DFT results

| Crystal | Space group | Method | Remark | Energy of formation [eV/atom] | measured |
|---|---|---|---|---|---|
| 39R-carborundum | R3m | LAK | doubtful: it includes the strain energy of another functional's geometry | -0.30 | SiC (phase not stated): formation enthalpy = -65.3 kJ/mol (298 K, marked uncertain) |
| SnCSi6 | R3m | SCAN | doubtful: it includes the strain energy of another functional's geometry | 0.30 | - |
| MgS2 | P6_3/mmc | DFT (r2SCAN) | - | -1.02 | - |
| GeBiInSe4 | I-4m2 | optB88-vdW | - | -0.27 | - |
| TaNbO5 | I4mm | PW91 | - | -2.77 | - |
| ReWSSe3 | P3m1 | SevenNet-0 (machine-learned potential) | doubtful: it includes the strain energy of another functional's geometry | -0.40 | - |
| In3GaN4 | P-43m | DFT-PBEsol | - | -0.14 | - |
| GeSiO4 | Imm2 | TPSS | - | -2.17 | - |